Simulation summary

When orthorhombic PtCo4 (Immm, No. 71) (on the lattice of Co4Ni) is calculated with GAM, the density of states N(E) averaged over approximately EF ± 0.2 eV is 1.026 states/eV per atom, the spin polarization near the Fermi level is -73.89 % and the max. atomic spin moment ms is 1.826 μB.

When tetragonal NaRbSe (P4/nmm, No. 129) is calculated with MACE-MPA-0 (machine-learned potential), the G_VRH is 11.02 GPa, the Young's modulus (Voigt–Reuss–Hill average) is 27.99 GPa, the elastic stiffness c11 is 38.99 GPa, the elastic stiffness c12 is 5.94 GPa, the elastic stiffness c13 is 15.42 GPa and the elastic stiffness c33 is 30.57 GPa.

We ran HISS on Ge5C (P21) (+1.5% uniaxial strain along [010]) (remark: doubtful: it relaxed to a cell whose proportions differ from the given one's by over 8%) and found that its theoretical energy band gap is 0.0 eV.

When hexagonal AcKTe2 (P63/mmc, No. 194) is calculated with PET-MAD-S 1.6 (machine-learned potential), the V/N is 41 Å³/atom.